Calculations on GeC7 (Cm) with RPA@r2SCAN yield an energy of mixing from Ge and C in the P63/mmc structure of 641.4 meV/atom.